Within harmonic transition-state theory on RPBE//rev-vdW-DF2, the reaction AlH3(N(CH3)3)* → AlH2(N(CH3)3)* + H* on Ru(0001) precovered with 2.5 acac per nm² (1.59 nm² cell, acac: acetylacetonate) (remark: may be too fast, as any rise to the separated fragments isn't counted) is found to have a decadic logarithm of the forward rate coefficient in s⁻¹ at 200 °C of 13.0, a decadic logarithm of the forward rate coefficient in s⁻¹ at 300 °C of 13.1, a decadic logarithm of the forward rate coefficient in s⁻¹ at 400 °C of 13.1 and a log10 of the reactive sticking probability at 300 °C, assuming no blocking by the layer of 0.0.
*CCH2CHCC → *CCHCHCC + *H over Ir(100) was studied in harmonic transition-state theory on optB88-vdW//rev-vdW-DF2 (remark: the same calculation in rev-vdW-DF2 missed its lab check on barriers), where its decadic logarithm of the forward rate coefficient in s⁻¹ at 200 °C equals 4.8, its decadic logarithm of the forward rate coefficient in s⁻¹ at 300 °C equals 6.2, its decadic logarithm of the forward rate coefficient in s⁻¹ at 400 °C equals 7.3 and its 300 °C reverse rate constant per site at unit coverages, log10(k/s⁻¹) equals 4.3.
the reaction Rh(hfac)(CO)2* → Rh(CO)2* + hfac* on Rh(211) precovered with 5.6 NH per nm² (1.78 nm² cell, hfac: hexafluoroacetylacetonate) was studied in harmonic transition-state theory on RPBE//rev-vdW-DF2 (remark: a lower path may have been missed; may be too fast, as any rise to the separated fragments isn't counted; DFT didn't follow the whole path; the reactant is unbound in this method, so this means little), where its decadic logarithm of the forward rate coefficient in s⁻¹ at 200 °C equals 13.0, its decadic logarithm of the forward rate coefficient in s⁻¹ at 300 °C equals 13.1 and its decadic logarithm of the forward rate coefficient in s⁻¹ at 400 °C equals 13.1.